DFT results

BaHfN2 (P4/nmm), N vacancy; r²SCAN, against HSE06's band edges; depth of the defect's deepest level from the nearer band edge 1.10 eV
Zn2SiO4-II, silver interstitial (Ag_i); r²SCAN, against HSE06's band edges; depth of the defect's deepest level from the nearer band edge 1.23 eV
defect chalcopyrite ZnGa2Se4 (I-4), Mg on Ga's site; r²SCAN+rVV10, against HSE06's band edges; depth of the defect's deepest level from the nearer band edge 0.51 eV; acceptor CTL w.r.t. VBM 0.51 eV; classical capture barrier 1.41 eV; E_peak of the acceptor emission 1.60 eV
W2Ti3O12 (Pbcn), cadmium interstitial (Cd_i); r²SCAN, against HSE06's band edges; depth of the defect's deepest level from the nearer band edge 0.36 eV
CdCu2GeTeS3 (Cm), phosphorus dopant on a sulfur site (P_S); r²SCAN, against HSE06's band edges; depth of the defect's deepest level from the nearer band edge 0.11 eV; dopant acceptor ionization energy E_A − E_V 0.11 eV
LiNaSe (Pnma), arsenic dopant on a selenium site (As_Se); r²SCAN+rVV10, against HSE06's band edges; depth of the defect's deepest level from the nearer band edge 1.43 eV; donor energy level below the bottom of the conduction band 3.04 eV; dopant acceptor ionization energy E_A − E_V 1.43 eV
Cu2InAlSeS3 (P1), Cd on In's site; a hydrogen-like model (on r²SCAN's band mass) (remark: a hydrogen-like estimate); depth of the defect's deepest level from the nearer band edge 0.11 eV; dopant acceptor ionization energy E_A − E_V 0.11 eV
6H-SiC, zinc dopant on a silicon site (Zn_Si); r²SCAN, against HSE06's band edges; depth of the defect's deepest level from the nearer band edge 1.37 eV
pseudobrookite-type TiAl2O5, beryllium dopant on an aluminum site (Be_Al); r²SCAN, against HSE06's band edges; depth of the defect's deepest level from the nearer band edge 1.33 eV; acceptor CTL w.r.t. VBM 1.33 eV
ordered Al2CSe0.5S0.5 (I-4), beryllium dopant on an aluminum site (Be_Al); r²SCAN, against HSE06's band edges; depth of the defect's deepest level from the nearer band edge 0.62 eV; dopant acceptor ionization energy E_A − E_V 0.62 eV
ZnMg8N6 (P6_3/mcm), carbon dopant on a nitrogen site (C_N); r²SCAN, against HSE06's band edges; depth of the defect's deepest level from the nearer band edge 0.99 eV; ionisation energy E_A of the carbon acceptor measured from the valence-band edge 0.99 eV
Zn3TeSe2 (Cc), As on Se's site; r²SCAN+rVV10, against HSE06's band edges; depth of the defect's deepest level from the nearer band edge 0.44 eV; acceptor CTL w.r.t. VBM 0.44 eV
Sb2Te3 (R-3m), cobalt dopant on an antimony site (Co_Sb); r²SCAN+rVV10, against HSE06's band edges; depth of the defect's deepest level from the nearer band edge 0.16 eV
CaGeO3 perovskite (Pnma), interstitial Co; r²SCAN, against HSE06's band edges; depth of the defect's deepest level from the nearer band edge 1.32 eV
ordered MgSn0.5Ge0.5N2 (Pmn2_1), silver interstitial (Ag_i); r²SCAN, against HSE06's band edges; depth of the defect's deepest level from the nearer band edge 0.28 eV
BiLa3O6 (R-3), oxygen self-interstitial (O_i); r²SCAN, against HSE06's band edges; depth of the defect's deepest level from the nearer band edge 1.02 eV
HfAg2Te3 (C2/m), hydrogen interstitial (H_i); r²SCAN+rVV10, against HSE06's band edges; depth of the defect's deepest level from the nearer band edge 0.36 eV; donor energy level below the bottom of the conduction band 0.69 eV; acceptor CTL w.r.t. VBM 0.36 eV; formation energy of H_i⁺ at the VBM 1.31 eV
AuAsO4 (C2/c), germanium dopant on an arsenic site (Ge_As); r²SCAN, against HSE06's band edges; depth of the defect's deepest level from the nearer band edge 1.45 eV; dopant acceptor ionization energy E_A − E_V 1.45 eV
InAsF6 (R-3), germanium dopant on an arsenic site (Ge_As); r²SCAN, against HSE06's band edges; depth of the defect's deepest level from the nearer band edge 1.91 eV; dopant acceptor ionization energy E_A − E_V 1.91 eV
realgar (As4S4) (P2_1/c), hydrogen interstitial (H_i); r²SCAN+rVV10, against HSE06's band edges; depth of the defect's deepest level from the nearer band edge 0.99 eV; donor energy level below the bottom of the conduction band 0.99 eV; acceptor CTL w.r.t. VBM 1.27 eV; formation energy of H_i⁺ at the VBM 0.53 eV
Sb2Se2S (R-3m), tungsten dopant on an antimony site (W_Sb); r²SCAN+rVV10, against HSE06's band edges; depth of the defect's deepest level from the nearer band edge 0.15 eV
In3AlAs4 (P-43m), interstitial H; r²SCAN+rVV10, against HSE06's band edges; depth of the defect's deepest level from the nearer band edge 0.23 eV; donor energy level below the bottom of the conduction band 0.23 eV; acceptor CTL w.r.t. VBM 0.81 eV; formation energy of H_i⁺ at the VBM 1.17 eV
ordered ZnSnSb1.5As0.5 (C2), aluminum dopant on a tin site (Al_Sn); a hydrogen-like model (on r²SCAN+rVV10's band mass) (remark: a hydrogen-like estimate); depth of the defect's deepest level from the nearer band edge 0.02 eV; aluminum acceptor ionization energy 0.02 eV
arsenopyrite-type IrN2, aluminum interstitial (Al_i); r²SCAN, against HSE06's band edges; depth of the defect's deepest level from the nearer band edge 0.54 eV